formula, symmetry, system, method, electronic density of states near the Fermi level (within about 0.4 eV) [states/eV per atom]
MAX-phase Ti₂CGe, -, "Sc at the Ti position, 1 out of 16", GGA-PBE, 0.416
WMo5, P2/m, "Ta substituting for W, 16.7% Ta", r²SCAN, 0.552